formula  space group  system  method  electron affinity [eV]
(100)-oriented Ca2ZrSi4O12 surface  #11  top layer Ca, then 4 O, 4 Si, 2 O, O, O, 4 O and Ca2Zr2, from the bulk band edges  DFT-r2SCAN  2.86
LiLa4NiO8  Cmmm  (010) surface, ending in 2 O over 2 La, from the bulk band edges  DFT-HSE06  1.84
(102)-oriented chalcopyrite Ga0.5Al0.5As surface  #122  top layer GaAlAs2, then GaAlAs2, from the bulk band edges  DFT-r2SCAN  3.59
LaP5  P21/m  (001) surface, ending in La over 2 P, from the bulk band edges  DFT-HSE06  3.10
(110)-oriented SrZnTeO5 surface  #15  top layer SrO, then Zn, from the bulk band edges  DFT-HSE06  3.11
(011)-oriented Ba3Sb4O surface  #14  top layer Sb, then Sb and Sb, from the bulk band edges  DFT-HSE06  2.99
(041)-oriented Sr5Al2As6 surface  #55  top layer Al, then As, from the bulk band edges  DFT-HSE06  2.94
(010)-oriented C8H12MgN2O8 surface  #14  top layer O (out of CO), then O, half a plane of H, C (out of CO), 2 C, 2 H, CH3ON, MgO2, CH3ON, 2 H, 2 C, CO, O, 2 H, O, CO and 2 C, from the bulk band edges  DFT-HSE06  3.26
(010)-oriented La4O4Se3 surface  #38  top layer 2 Se (out of La4O4Se3), then La4O4Se2 (out of La4O4Se3) and La4O4Se3, from the bulk band edges  DFT-HSE06  3.51
Ba3Zr2S7  I4/mmm  (001) surface, ending in S over Ba, from the bulk band edges  r²SCAN+rVV10  3.67
(101)-oriented CuGaAl4Se8 surface  #111  top layer 2 Se, then 2 Al, from the bulk band edges  DFT-r2SCAN  4.22
(100)-oriented tetragonal lead titanium oxide surface  #99  top layer TiO2, then PbO, from the bulk band edges  DFT-r2SCAN  3.32
CaV3O7  Pnma  (201) surface, ending in O (out of VO) over O, CaO2, CaVO2, V (out of VO) and 2 O, from the bulk band edges  r²SCAN+U  3.30
LaInO3 (lanthanum indate)  #194  (11-20) slab, top layer LaInO3, then LaInO3, from the bulk band edges  DFT-r2SCAN  2.89
ZnP2 (zinc diphosphide)  #33  (100) slab, top layer Zn, then P, from the bulk band edges  DFT-HSE06  3.22
(110)-oriented Cs2P3 surface  #69  top layer Cs, then 2 P, from the bulk band edges  DFT-HSE06  1.51
Sc2Mo3O12  Pbcn  (010) surface, ending in 4 O over Mo and 2 Mo, from the bulk band edges  DFT-r2SCAN  5.76
(011)-oriented ordered Ga1.5Al0.5O3 surface  #2  top layer Ga, then O, from the bulk band edges  DFT-HSE06  4.42
(20-1)-oriented Cu6Zn3Sn3Se4S8 surface  #8  top layer Zn3Sn3S6, then Cu6Se4S2, from the bulk band edges  DFT-HSE06  4.56
AlAsO4 (aluminium arsenate)  #82  (100) slab, top layer O, then O and AlAs, from the bulk band edges  DFT-HSE06  4.81
(001)-oriented NiMnSc2O6 surface  #14  top layer half a plane of Sc2O2, then O, from the bulk band edges  DFT-HSE06  2.32
(001)-oriented ordered MgSn0.5Si0.5As2 surface  #82  top layer half a plane of As, then MgSi, from the bulk band edges  DFT-HSE06  3.91
(001)-oriented BaLaCuTe3 surface  #62  top layer Ba, then Te, from the bulk band edges  r²SCAN+rVV10  2.24
(100)-oriented half-Heusler LiAlSi surface  -  top layer half a plane of LiAl, then Si, from the bulk band edges  DFT-HSE06  3.20